DFT results

ordered Al$_{0.25}$In$_{0.75}$P$_{0.5}$As$_{0.25}$Sb$_{0.25}$ (P1) (uniaxial strain ∥ [010]: +1%) was studied in PBEsol (remark: without LO-TO splitting), where its ω$_{max}$(Γ) equals 402 cm-1.